Simulation summary

Zr solute at a Σ7 (111) twist boundary in fcc Cu (substituting on the most compressed Cu site, one solute atom per 1.16 nm²) was studied in r²SCAN (remark: this method missed its lab check), where its ΔE_seg (bulk Cu substitutional reference, negative = exothermic segregation) equals -0.08 eV.